Relaxed structures from a DFT study of the reaction O-H* + Si2Cl6 → O-Si(SiCl3)Cl2* + HCl (first ligand exchange; SiCl3 = trichlorosilyl) on α-quartz SiO2(10-10) with 7.6 vicinal silanols per nm²

They can include metastable forms, forms that only their symmetry keeps from distorting, and reference structures, such as a clean host or a free molecule. Many lattices were held, and may come from another functional. Learned potentials proposed many of the starting structures, and made any amorphous part.

A slab (6 Cl, 20 H, 70 O and 32 Si atoms), relaxed in r2SCAN+rVV10 with the first 50 atoms held:
128
Lattice="11.1211 0 0 0.9374 11.7659 0 0 0 27.5" pbc="T T F"
O 2.27 1.44 6
O 9.13 3.794 6
O 4.869 6.147 6
O 11.729 8.5 6
O 7.468 10.853 6
H 9.507 0.821 6.15
H 1.326 1.627 6.058
H 5.245 3.174 6.15
H 8.186 3.98 6.058
H 0.985 5.527 6.15
H 3.925 6.333 6.058
H 7.845 7.88 6.15
H 10.785 8.686 6.058
H 3.584 10.234 6.15
H 6.524 11.04 6.058
O 10.154 1.363 6.607
O 5.893 3.716 6.607
O 1.633 6.069 6.607
O 8.493 8.422 6.607
O 4.232 10.776 6.607
Si 2.844 0.477 7.166
Si 9.704 2.83 7.166
Si 5.443 5.183 7.166
Si 1.182 7.536 7.166
Si 8.042 9.889 7.166
O 4.239 1.069 7.729
O 11.099 3.422 7.729
O 6.838 5.776 7.729
O 2.577 8.129 7.729
O 9.437 10.482 7.729
O 1.736 0.404 8.335
O 8.596 2.757 8.335
O 4.335 5.111 8.335
O 11.195 7.464 8.335
O 6.935 9.817 8.335
O 6.589 1.14 8.897
O 2.328 3.493 8.897
O 9.188 5.846 8.897
O 4.928 8.199 8.897
O 11.788 10.553 8.897
Si 5.005 1.33 9.123
Si 0.744 3.684 9.123
Si 7.604 6.037 9.123
Si 3.343 8.39 9.123
Si 10.203 10.743 9.123
Si 8.002 1.723 9.425
Si 3.741 4.076 9.425
Si 10.601 6.429 9.425
Si 6.34 8.782 9.425
Si 2.079 11.135 9.425
O 9.005 0.482 9.653
O 4.745 2.836 9.654
O 0.484 5.189 9.652
O 7.345 7.542 9.653
O 3.083 9.895 9.652
O 4.446 0.282 10.216
O 11.303 2.636 10.216
O 7.041 4.988 10.214
O 2.788 7.343 10.221
O 9.649 9.695 10.218
O 0.94 0.155 10.818
O 7.8 2.507 10.819
O 3.542 4.861 10.819
O 10.408 7.214 10.819
O 6.143 9.567 10.818
Si 0.593 1.623 11.4
Si 7.453 3.976 11.399
Si 3.205 6.33 11.405
Si 10.065 8.683 11.401
Si 5.788 11.033 11.401
O 1.913 2.203 12.141
O 8.772 4.558 12.136
O 4.531 6.905 12.138
O 11.387 9.259 12.143
O 7.1 11.609 12.157
O 10.451 1.497 12.396
O 6.193 3.849 12.398
O 1.948 6.208 12.41
O 8.8 8.555 12.395
O 4.512 10.902 12.38
O 4.265 2.295 13.385
O 11.129 4.638 13.363
O 6.875 7.007 13.405
O 2.606 9.364 13.425
O 9.46 11.71 13.387
Si 6.936 0.194 13.531
Si 2.678 2.549 13.52
Si 9.545 4.9 13.512
Si 5.286 7.262 13.522
Si 1.016 9.612 13.531
Si 9.976 0.615 13.673
Si 5.718 2.965 13.672
Si 1.455 5.313 13.672
Si 8.334 7.672 13.673
Si 4.066 10.034 13.675
O 6.752 1.75 13.904
O 2.493 4.101 13.905
O 9.368 6.454 13.894
O 5.104 8.818 13.887
O 11.95 11.167 13.901
O 2.124 1.588 14.723
O 8.986 3.948 14.72
O 4.72 6.306 14.722
O 11.561 8.657 14.728
O 7.33 11.002 14.741
H 2.861 0.056 15.006
O 10.108 1.511 15.01
H 1.19 1.649 14.984
H 9.676 2.392 15.01
O 5.846 3.861 15.011
H 8.052 4.016 14.979
H 5.411 4.741 15.017
O 1.547 6.195 15.019
H 3.797 6.396 15.012
H 1.116 7.076 15.02
O 8.49 8.576 15.005
H 10.621 8.724 14.974
H 8.049 9.454 15.009
O 4.247 10.948 14.996
H 6.392 11.049 14.994
Cl 2.847 8.613 16.937
Cl 6.165 8.394 17.23
Cl 4.025 4.835 17.765
Si 4.397 8.339 18.229
Si 4.101 6.254 19.221
Cl 4.366 9.803 19.637
Cl 2.352 6.26 20.254
Cl 5.642 5.855 20.482

A slab (6 Cl, 20 H, 70 O and 32 Si atoms), relaxed in r2SCAN+rVV10 with the first 50 atoms held:
128
Lattice="11.1211 0 0 0.9374 11.7659 0 0 0 27.5" pbc="T T F"
O 2.27 1.44 6
O 9.13 3.794 6
O 4.869 6.147 6
O 11.729 8.5 6
O 7.468 10.853 6
H 9.507 0.821 6.15
H 1.326 1.627 6.058
H 5.245 3.174 6.15
H 8.186 3.98 6.058
H 0.985 5.527 6.15
H 3.925 6.333 6.058
H 7.845 7.88 6.15
H 10.785 8.686 6.058
H 3.584 10.234 6.15
H 6.524 11.04 6.058
O 10.154 1.363 6.607
O 5.893 3.716 6.607
O 1.633 6.069 6.607
O 8.493 8.422 6.607
O 4.232 10.776 6.607
Si 2.844 0.477 7.166
Si 9.704 2.83 7.166
Si 5.443 5.183 7.166
Si 1.182 7.536 7.166
Si 8.042 9.889 7.166
O 4.239 1.069 7.729
O 11.099 3.422 7.729
O 6.838 5.776 7.729
O 2.577 8.129 7.729
O 9.437 10.482 7.729
O 1.736 0.404 8.335
O 8.596 2.757 8.335
O 4.335 5.111 8.335
O 11.195 7.464 8.335
O 6.935 9.817 8.335
O 6.589 1.14 8.897
O 2.328 3.493 8.897
O 9.188 5.846 8.897
O 4.928 8.199 8.897
O 11.788 10.553 8.897
Si 5.005 1.33 9.123
Si 0.744 3.684 9.123
Si 7.604 6.037 9.123
Si 3.343 8.39 9.123
Si 10.203 10.743 9.123
Si 8.002 1.723 9.425
Si 3.741 4.076 9.425
Si 10.601 6.429 9.425
Si 6.34 8.782 9.425
Si 2.079 11.135 9.425
O 9.006 0.483 9.653
O 4.745 2.836 9.653
O 0.485 5.19 9.651
O 7.344 7.542 9.651
O 3.084 9.896 9.652
O 4.446 0.281 10.215
O 11.305 2.636 10.216
O 7.044 4.988 10.215
O 2.784 7.342 10.215
O 9.646 9.695 10.217
O 0.939 0.155 10.818
O 7.801 2.508 10.818
O 3.541 4.861 10.819
O 10.4 7.212 10.818
O 6.143 9.566 10.818
Si 0.593 1.623 11.401
Si 7.459 3.977 11.4
Si 3.198 6.331 11.4
Si 10.058 8.681 11.401
Si 5.788 11.033 11.399
O 1.913 2.198 12.146
O 8.781 4.555 12.138
O 4.521 6.909 12.138
O 11.382 9.252 12.14
O 7.1 11.608 12.155
O 10.447 1.503 12.394
O 6.198 3.855 12.399
O 1.935 6.209 12.397
O 8.795 8.556 12.396
O 4.513 10.899 12.379
O 4.271 2.301 13.381
O 11.13 4.648 13.382
O 6.87 7.006 13.393
O 2.602 9.349 13.404
O 9.46 11.703 13.383
Si 6.936 0.194 13.527
Si 2.684 2.554 13.519
Si 9.543 4.902 13.518
Si 5.283 7.259 13.519
Si 1.014 9.607 13.524
Si 9.975 0.612 13.664
Si 5.724 2.968 13.672
Si 1.46 5.322 13.669
Si 8.326 7.673 13.674
Si 4.056 10.023 13.666
O 6.76 1.752 13.895
O 2.5 4.11 13.891
O 9.36 6.456 13.896
O 5.1 8.815 13.892
O 11.955 11.167 13.877
O 2.14 1.601 14.732
O 8.987 3.946 14.724
O 4.723 6.3 14.72
O 11.568 8.66 14.729
O 7.325 11.01 14.74
H 2.834 0.057 14.986
O 10.102 1.499 15.008
H 1.208 1.651 15
H 9.671 2.382 15.011
O 5.857 3.86 15.012
H 8.054 4.014 14.988
H 5.423 4.74 15.015
O 1.588 6.213 15.009
H 3.786 6.36 14.972
H 1.155 7.094 15.021
O 8.469 8.57 15.01
H 10.632 8.726 14.987
H 8.03 9.449 15.019
O 4.206 10.94 14.989
H 6.388 11.067 14.996
Cl 3.294 8.407 17.035
Cl 1.632 11.305 17.16
Si 3.023 10.136 18.077
Cl 4.781 11.138 18.26
Cl 11.582 8.585 19.985
Si 2.22 9.583 20.188
Cl 3.567 8.402 21.148
Cl 1.922 11.288 21.255

A slab (6 Cl, 20 H, 70 O and 32 Si atoms), relaxed in r2SCAN+rVV10 with the first 50 atoms held:
128
Lattice="11.1211 0 0 0.9374 11.7659 0 0 0 27.5" pbc="T T F"
O 2.27 1.44 6
O 9.13 3.794 6
O 4.869 6.147 6
O 11.729 8.5 6
O 7.468 10.853 6
H 9.507 0.821 6.15
H 1.326 1.627 6.058
H 5.245 3.174 6.15
H 8.186 3.98 6.058
H 0.985 5.527 6.15
H 3.925 6.333 6.058
H 7.845 7.88 6.15
H 10.785 8.686 6.058
H 3.584 10.234 6.15
H 6.524 11.04 6.058
O 10.154 1.363 6.607
O 5.893 3.716 6.607
O 1.633 6.069 6.607
O 8.493 8.422 6.607
O 4.232 10.776 6.607
Si 2.844 0.477 7.166
Si 9.704 2.83 7.166
Si 5.443 5.183 7.166
Si 1.182 7.536 7.166
Si 8.042 9.889 7.166
O 4.239 1.069 7.729
O 11.099 3.422 7.729
O 6.838 5.776 7.729
O 2.577 8.129 7.729
O 9.437 10.482 7.729
O 1.736 0.404 8.335
O 8.596 2.757 8.335
O 4.335 5.111 8.335
O 11.195 7.464 8.335
O 6.935 9.817 8.335
O 6.589 1.14 8.897
O 2.328 3.493 8.897
O 9.188 5.846 8.897
O 4.928 8.199 8.897
O 11.788 10.553 8.897
Si 5.005 1.33 9.123
Si 0.744 3.684 9.123
Si 7.604 6.037 9.123
Si 3.343 8.39 9.123
Si 10.203 10.743 9.123
Si 8.002 1.723 9.425
Si 3.741 4.076 9.425
Si 10.601 6.429 9.425
Si 6.34 8.782 9.425
Si 2.079 11.135 9.425
O 9.007 0.482 9.657
O 4.744 2.835 9.651
O 0.485 5.189 9.654
O 7.343 7.542 9.658
O 3.083 9.896 9.652
O 4.461 0.29 10.24
O 11.302 2.625 10.199
O 7.038 4.983 10.208
O 2.818 7.348 10.246
O 9.608 9.68 10.178
O 0.962 0.155 10.82
O 7.797 2.501 10.819
O 3.561 4.864 10.822
O 10.407 7.212 10.817
O 6.118 9.567 10.822
Si 0.662 1.644 11.379
Si 7.484 3.981 11.39
Si 3.253 6.334 11.427
Si 10.069 8.695 11.364
Si 5.843 11.047 11.417
O 2.029 2.237 12.023
O 11.409 9.322 12.015
O 8.831 4.558 12.069
O 4.6 6.892 12.148
O 7.196 11.587 12.115
O 6.266 3.876 12.441
O 8.85 8.582 12.407
O 10.591 1.558 12.453
O 2.032 6.209 12.473
O 4.613 10.962 12.485
O 2.622 9.305 13.203
O 4.338 2.296 13.316
O 11.185 4.601 13.259
O 9.574 11.747 13.259
Si 2.758 2.545 13.429
Si 9.61 4.872 13.448
O 6.94 7.046 13.381
Si 1.038 9.586 13.417
Si 7.051 0.186 13.479
Si 5.352 7.252 13.533
Si 4.038 9.952 13.602
Si 10.078 0.607 13.659
Si 5.784 2.949 13.683
Si 1.482 5.282 13.689
Si 8.413 7.662 13.668
O 9.422 6.42 13.847
O 6.814 1.725 13.89
O 2.498 4.042 13.933
O 5.113 8.812 13.913
O 0.914 11.134 13.854
O 2.184 1.47 14.55
O 9.065 3.901 14.648
O 11.569 8.603 14.567
O 4.808 6.301 14.738
O 7.493 10.964 14.676
H 2.687 0.151 14.79
H 10.656 8.719 14.888
O 10.169 1.444 15.036
H 1.311 1.6 14.962
H 9.758 2.334 15.031
O 5.867 3.811 15.04
H 8.158 4.011 14.973
H 1.074 7.019 15.023
O 8.608 8.538 15.011
H 8.174 9.42 15.03
O 3.881 10.909 14.977
H 5.433 4.689 15.056
O 1.427 6.108 15.061
H 4.167 6.687 15.356
H 6.935 11.359 15.38
Cl 3.14 8.666 16.411
Cl 4.596 0.527 16.652
Si 4.017 10.644 16.787
Cl 2.388 11.696 17.436
Cl 6.765 8.653 17.572
Si 5.278 9.69 18.533
Cl 4.205 8.4 19.685
Cl 6.128 11.035 19.8

A slab (6 Cl, 20 H, 70 O and 32 Si atoms), relaxed in r2SCAN+rVV10 with the first 50 atoms held:
128
Lattice="11.1211 0 0 0.9374 11.7659 0 0 0 27.5" pbc="T T F"
O 2.27 1.44 6
O 9.13 3.794 6
O 4.869 6.147 6
O 11.729 8.5 6
O 7.468 10.853 6
H 9.507 0.821 6.15
H 1.326 1.627 6.058
H 5.245 3.174 6.15
H 8.186 3.98 6.058
H 0.985 5.527 6.15
H 3.925 6.333 6.058
H 7.845 7.88 6.15
H 10.785 8.686 6.058
H 3.584 10.234 6.15
H 6.524 11.04 6.058
O 10.154 1.363 6.607
O 5.893 3.716 6.607
O 1.633 6.069 6.607
O 8.493 8.422 6.607
O 4.232 10.776 6.607
Si 2.844 0.477 7.166
Si 9.704 2.83 7.166
Si 5.443 5.183 7.166
Si 1.182 7.536 7.166
Si 8.042 9.889 7.166
O 4.239 1.069 7.729
O 11.099 3.422 7.729
O 6.838 5.776 7.729
O 2.577 8.129 7.729
O 9.437 10.482 7.729
O 1.736 0.404 8.335
O 8.596 2.757 8.335
O 4.335 5.111 8.335
O 11.195 7.464 8.335
O 6.935 9.817 8.335
O 6.589 1.14 8.897
O 2.328 3.493 8.897
O 9.188 5.846 8.897
O 4.928 8.199 8.897
O 11.788 10.553 8.897
Si 5.005 1.33 9.123
Si 0.744 3.684 9.123
Si 7.604 6.037 9.123
Si 3.343 8.39 9.123
Si 10.203 10.743 9.123
Si 8.002 1.723 9.425
Si 3.741 4.076 9.425
Si 10.601 6.429 9.425
Si 6.34 8.782 9.425
Si 2.079 11.135 9.425
O 9.007 0.482 9.656
O 4.744 2.835 9.65
O 0.484 5.189 9.652
O 7.344 7.543 9.656
O 3.084 9.896 9.652
O 4.462 0.29 10.238
O 11.307 2.626 10.202
O 7.032 4.982 10.203
O 2.81 7.347 10.243
O 9.611 9.681 10.182
O 0.959 0.153 10.821
O 7.796 2.504 10.818
O 3.557 4.861 10.822
O 10.408 7.212 10.817
O 6.125 9.569 10.822
Si 0.654 1.639 11.382
Si 7.47 3.983 11.389
Si 3.266 6.336 11.422
Si 10.063 8.692 11.369
Si 5.848 11.048 11.413
O 2.016 2.219 12.048
O 11.4 9.315 12.033
O 8.806 4.571 12.079
O 4.633 6.908 12.093
O 7.197 11.592 12.117
O 10.569 1.551 12.441
O 6.239 3.875 12.424
O 8.834 8.573 12.401
O 2.076 6.211 12.502
O 4.609 10.96 12.47
O 11.184 4.63 13.208
O 2.619 9.317 13.219
O 4.325 2.299 13.337
O 9.563 11.753 13.292
Si 9.613 4.887 13.441
O 6.931 7.041 13.408
Si 1.033 9.588 13.432
Si 7.038 0.202 13.487
Si 2.743 2.53 13.453
Si 5.339 7.248 13.507
Si 4.044 9.953 13.591
Si 10.075 0.611 13.664
Si 5.771 2.962 13.683
Si 1.478 5.282 13.696
Si 8.403 7.67 13.678
O 6.811 1.746 13.886
O 9.414 6.43 13.861
O 5.112 8.807 13.904
O 0.911 11.139 13.857
O 2.456 4.016 13.967
O 2.18 1.435 14.571
O 9.099 3.904 14.646
O 11.569 8.612 14.589
O 4.695 6.284 14.652
O 7.443 10.998 14.683
H 2.699 0.169 14.807
H 10.657 8.731 14.912
O 10.206 1.458 15.033
H 1.295 1.552 14.964
H 9.801 2.352 15.029
O 5.859 3.842 15.029
H 8.201 4.017 14.993
H 5.402 4.708 15.032
H 1.055 7.013 15.037
O 8.602 8.568 15.006
H 8.168 9.449 15.027
O 3.939 10.911 14.972
O 1.378 6.092 15.072
H 4.21 6.728 15.368
H 6.962 11.449 15.413
Cl 3.146 8.661 16.463
Cl 4.612 0.651 16.643
Si 4.245 10.579 16.702
Cl 6.265 7.489 17.229
Cl 2.742 11.51 17.734
Si 5.895 9.378 17.923
Cl 7.728 10.263 18.067
Cl 5.085 9.24 19.786

A slab (6 Cl, 20 H, 70 O and 32 Si atoms), relaxed in r2SCAN+rVV10 with the first 50 atoms held:
128
Lattice="11.1211 0 0 0.9374 11.7659 0 0 0 27.5" pbc="T T F"
O 2.27 1.44 6
O 9.13 3.794 6
O 4.869 6.147 6
O 11.729 8.5 6
O 7.468 10.853 6
H 9.507 0.821 6.15
H 1.326 1.627 6.058
H 5.245 3.174 6.15
H 8.186 3.98 6.058
H 0.985 5.527 6.15
H 3.925 6.333 6.058
H 7.845 7.88 6.15
H 10.785 8.686 6.058
H 3.584 10.234 6.15
H 6.524 11.04 6.058
O 10.154 1.363 6.607
O 5.893 3.716 6.607
O 1.633 6.069 6.607
O 8.493 8.422 6.607
O 4.232 10.776 6.607
Si 2.844 0.477 7.166
Si 9.704 2.83 7.166
Si 5.443 5.183 7.166
Si 1.182 7.536 7.166
Si 8.042 9.889 7.166
O 4.239 1.069 7.729
O 11.099 3.422 7.729
O 6.838 5.776 7.729
O 2.577 8.129 7.729
O 9.437 10.482 7.729
O 1.736 0.404 8.335
O 8.596 2.757 8.335
O 4.335 5.111 8.335
O 11.195 7.464 8.335
O 6.935 9.817 8.335
O 6.589 1.14 8.897
O 2.328 3.493 8.897
O 9.188 5.846 8.897
O 4.928 8.199 8.897
O 11.788 10.553 8.897
Si 5.005 1.33 9.123
Si 0.744 3.684 9.123
Si 7.604 6.037 9.123
Si 3.343 8.39 9.123
Si 10.203 10.743 9.123
Si 8.002 1.723 9.425
Si 3.741 4.076 9.425
Si 10.601 6.429 9.425
Si 6.34 8.782 9.425
Si 2.079 11.135 9.425
O 4.747 2.836 9.649
O 0.484 5.189 9.648
O 9.008 0.483 9.651
O 7.343 7.542 9.658
O 3.083 9.896 9.655
O 4.436 0.289 10.235
O 0.225 2.64 10.241
O 7.054 4.978 10.2
O 2.8 7.339 10.22
O 9.616 9.683 10.185
O 0.943 0.151 10.822
O 7.82 2.506 10.819
O 3.538 4.852 10.821
O 10.412 7.217 10.816
O 6.095 9.563 10.819
Si 0.671 1.632 11.418
Si 7.531 3.995 11.38
Si 3.239 6.332 11.399
Si 10.072 8.696 11.372
Si 5.827 11.045 11.412
O 11.411 9.316 12.039
O 7.209 11.594 12.039
O 2.054 2.135 12.104
O 8.884 4.572 12.052
O 4.601 6.88 12.091
O 6.31 3.924 12.422
O 2.007 6.245 12.434
O 8.835 8.572 12.399
O 10.596 1.568 12.495
O 4.659 10.953 12.547
O 9.584 11.651 13.144
O 2.645 9.322 13.235
O 4.414 2.345 13.307
O 11.211 4.617 13.306
Si 7.08 0.187 13.386
O 6.945 6.977 13.369
Si 1.061 9.604 13.425
Si 2.82 2.555 13.46
Si 9.629 4.885 13.456
Si 5.354 7.183 13.486
Si 5.87 2.966 13.65
Si 10.029 0.587 13.657
Si 1.523 5.292 13.657
Si 8.397 7.65 13.659
Si 4.084 9.929 13.659
O 6.909 1.738 13.784
O 2.595 4.1 13.838
O 9.443 6.44 13.849
O 5.118 8.726 13.902
O 0.922 11.153 13.873
O 9.05 3.93 14.645
O 11.604 8.616 14.587
O 7.438 11.023 14.606
H 2.019 0.778 14.674
O 2.283 1.705 14.749
O 4.806 6.193 14.663
H 8.123 4.027 14.926
H 10.69 8.726 14.902
H 9.592 2.292 15.022
O 6.041 3.818 15.014
H 5.58 4.683 15.034
O 1.573 6.139 15.028
H 3.912 6.322 15.017
H 1.161 7.027 14.998
O 8.535 8.545 14.998
H 8.118 9.432 14.987
O 9.859 1.352 15.052
O 3.945 10.704 15.094
H 7.04 11.511 15.345
H 3.588 1.556 15.864
Cl 4.667 1.337 16.598
Cl 2.822 8.443 16.729
Si 3.824 10.232 16.658
Cl 6.204 7.688 17.366
Cl 2.661 11.591 17.611
Si 5.72 9.588 17.914
Cl 7.455 10.657 17.861
Cl 5.029 9.589 19.826

A slab (6 Cl, 20 H, 70 O and 32 Si atoms), relaxed in r2SCAN+rVV10 with the first 50 atoms held:
128
Lattice="11.1211 0 0 0.9374 11.7659 0 0 0 27.5" pbc="T T F"
O 2.27 1.44 6
O 9.13 3.794 6
O 4.869 6.147 6
O 11.729 8.5 6
O 7.468 10.853 6
H 9.507 0.821 6.15
H 1.326 1.627 6.058
H 5.245 3.174 6.15
H 8.186 3.98 6.058
H 0.985 5.527 6.15
H 3.925 6.333 6.058
H 7.845 7.88 6.15
H 10.785 8.686 6.058
H 3.584 10.234 6.15
H 6.524 11.04 6.058
O 10.154 1.363 6.607
O 5.893 3.716 6.607
O 1.633 6.069 6.607
O 8.493 8.422 6.607
O 4.232 10.776 6.607
Si 2.844 0.477 7.166
Si 9.704 2.83 7.166
Si 5.443 5.183 7.166
Si 1.182 7.536 7.166
Si 8.042 9.889 7.166
O 4.239 1.069 7.729
O 11.099 3.422 7.729
O 6.838 5.776 7.729
O 2.577 8.129 7.729
O 9.437 10.482 7.729
O 1.736 0.404 8.335
O 8.596 2.757 8.335
O 4.335 5.111 8.335
O 11.195 7.464 8.335
O 6.935 9.817 8.335
O 6.589 1.14 8.897
O 2.328 3.493 8.897
O 9.188 5.846 8.897
O 4.928 8.199 8.897
O 11.788 10.553 8.897
Si 5.005 1.33 9.123
Si 0.744 3.684 9.123
Si 7.604 6.037 9.123
Si 3.343 8.39 9.123
Si 10.203 10.743 9.123
Si 8.002 1.723 9.425
Si 3.741 4.076 9.425
Si 10.601 6.429 9.425
Si 6.34 8.782 9.425
Si 2.079 11.135 9.425
O 9.006 0.482 9.654
O 4.745 2.836 9.652
O 0.484 5.189 9.653
O 7.344 7.542 9.653
O 3.083 9.895 9.652
O 4.448 0.284 10.221
O 11.301 2.632 10.21
O 7.047 4.987 10.217
O 2.798 7.344 10.225
O 9.635 9.692 10.208
O 0.946 0.155 10.819
O 7.801 2.504 10.82
O 3.549 4.862 10.819
O 10.402 7.214 10.817
O 6.138 9.567 10.819
Si 0.625 1.632 11.393
Si 7.47 3.977 11.399
Si 3.214 6.331 11.409
Si 10.048 8.683 11.393
Si 5.798 11.036 11.405
O 1.966 2.224 12.084
O 8.803 4.55 12.12
O 11.362 9.269 12.133
O 7.123 11.61 12.141
O 4.538 6.89 12.158
O 10.514 1.521 12.427
O 6.223 3.861 12.415
O 1.948 6.21 12.403
O 8.78 8.549 12.383
O 4.54 10.914 12.411
O 2.6 9.33 13.346
O 9.499 11.723 13.328
O 4.294 2.295 13.366
O 11.149 4.629 13.367
O 6.88 7.01 13.432
Si 6.977 0.197 13.502
Si 2.708 2.557 13.481
Si 9.565 4.892 13.501
Si 5.288 7.253 13.544
Si 1.018 9.597 13.51
Si 10.011 0.611 13.671
Si 5.742 2.962 13.676
Si 1.474 5.312 13.667
Si 8.347 7.665 13.672
Si 4.042 10.012 13.665
O 6.776 1.743 13.901
O 2.521 4.104 13.884
O 9.384 6.448 13.873
O 5.088 8.809 13.904
O 11.972 11.152 13.899
O 2.13 1.584 14.658
O 9.002 3.941 14.708
O 4.736 6.296 14.749
O 11.576 8.639 14.709
O 7.412 10.99 14.717
H 2.768 0.04 14.958
O 10.105 1.485 15.026
H 1.215 1.68 14.969
H 9.681 2.369 15.02
O 5.859 3.844 15.024
H 8.071 4.018 14.975
H 5.421 4.722 15.034
O 1.569 6.196 15.013
H 3.814 6.391 15.04
H 1.134 7.077 15.002
O 8.542 8.567 15.001
H 10.637 8.701 14.96
H 8.117 9.453 15.002
O 4.104 10.907 15.01
H 6.518 11.093 15.079
Cl 2.928 8.505 16.975
Cl 4.529 1.046 17.196
Cl 6.215 9.002 17.17
Cl 1.258 0.421 17.578
Si 4.418 9.406 18.031
Si 4.072 11.728 18.22
Cl 4.415 8.609 19.903
Cl 3.287 0.483 20.179

A slab (6 Cl, 20 H, 70 O and 32 Si atoms), relaxed in r2SCAN+rVV10 with the first 50 atoms held:
128
Lattice="11.1211 0 0 0.9374 11.7659 0 0 0 27.5" pbc="T T F"
O 2.27 1.44 6
O 9.13 3.794 6
O 4.869 6.147 6
O 11.729 8.5 6
O 7.468 10.853 6
H 9.507 0.821 6.15
H 1.326 1.627 6.058
H 5.245 3.174 6.15
H 8.186 3.98 6.058
H 0.985 5.527 6.15
H 3.925 6.333 6.058
H 7.845 7.88 6.15
H 10.785 8.686 6.058
H 3.584 10.234 6.15
H 6.524 11.04 6.058
O 10.154 1.363 6.607
O 5.893 3.716 6.607
O 1.633 6.069 6.607
O 8.493 8.422 6.607
O 4.232 10.776 6.607
Si 2.844 0.477 7.166
Si 9.704 2.83 7.166
Si 5.443 5.183 7.166
Si 1.182 7.536 7.166
Si 8.042 9.889 7.166
O 4.239 1.069 7.729
O 11.099 3.422 7.729
O 6.838 5.776 7.729
O 2.577 8.129 7.729
O 9.437 10.482 7.729
O 1.736 0.404 8.335
O 8.596 2.757 8.335
O 4.335 5.111 8.335
O 11.195 7.464 8.335
O 6.935 9.817 8.335
O 6.589 1.14 8.897
O 2.328 3.493 8.897
O 9.188 5.846 8.897
O 4.928 8.199 8.897
O 11.788 10.553 8.897
Si 5.005 1.33 9.123
Si 0.744 3.684 9.123
Si 7.604 6.037 9.123
Si 3.343 8.39 9.123
Si 10.203 10.743 9.123
Si 8.002 1.723 9.425
Si 3.741 4.076 9.425
Si 10.601 6.429 9.425
Si 6.34 8.782 9.425
Si 2.079 11.135 9.425
O 9.006 0.483 9.653
O 4.745 2.836 9.654
O 0.485 5.189 9.653
O 7.344 7.542 9.652
O 3.083 9.896 9.652
O 4.446 0.281 10.214
O 11.303 2.635 10.213
O 7.047 4.989 10.218
O 2.784 7.343 10.218
O 9.645 9.695 10.218
O 0.941 0.156 10.818
O 7.804 2.507 10.819
O 3.542 4.863 10.818
O 10.397 7.211 10.818
O 6.149 9.566 10.819
Si 0.603 1.627 11.398
Si 7.459 3.975 11.402
Si 3.196 6.331 11.403
Si 10.055 8.681 11.402
Si 5.795 11.034 11.398
O 1.927 2.208 12.13
O 8.777 4.55 12.148
O 4.515 6.907 12.148
O 11.38 9.248 12.14
O 7.109 11.614 12.147
O 10.465 1.511 12.401
O 6.192 3.845 12.394
O 1.933 6.206 12.4
O 8.795 8.558 12.403
O 4.522 10.899 12.379
O 4.266 2.294 13.391
O 11.13 4.648 13.391
O 6.867 7.003 13.39
O 2.607 9.344 13.394
O 9.473 11.716 13.368
Si 6.949 0.197 13.519
Si 2.679 2.553 13.517
Si 9.543 4.901 13.526
Si 5.281 7.259 13.526
Si 1.021 9.606 13.518
Si 9.989 0.615 13.666
Si 5.721 2.964 13.671
Si 1.462 5.32 13.675
Si 8.322 7.671 13.677
Si 4.06 10.025 13.664
O 6.757 1.749 13.902
O 2.501 4.107 13.898
O 9.36 6.456 13.898
O 5.1 8.815 13.901
O 11.963 11.165 13.877
O 2.107 1.594 14.712
O 8.991 3.946 14.734
O 4.727 6.306 14.735
O 11.581 8.664 14.733
O 7.351 10.996 14.724
H 2.805 0.059 14.955
O 10.117 1.499 15.012
H 1.177 1.669 14.988
H 9.684 2.38 15.02
O 5.856 3.864 15.006
H 8.056 4.006 14.991
H 5.421 4.745 15.01
O 1.59 6.211 15.017
H 3.792 6.368 14.994
H 1.157 7.092 15.023
O 8.453 8.561 15.018
H 10.643 8.722 14.983
H 8.021 9.443 15.023
O 4.186 10.948 14.981
H 6.441 11.106 15.045
Cl 4.87 1.375 16.938
Cl 1.739 10.822 17.166
Cl 5.641 9.924 17.811
Cl 1.304 2.196 18.107
Si 4.134 0.047 18.299
Si 1.8 0.254 18.466
Cl 4.916 0.529 20.114
Cl 2.192 11.516 20.358
